Calculated properties

ordered Zr0.5Ti0.5Se2 in P2/m / DFT (LDA) / lowest zone-center optical phonon frequency (negative if imaginary): 64.10 cm⁻¹
As2B2InSb in Imm2 / PET-OMAD-S (machine-learned potential) / volume: 19 A^3/atom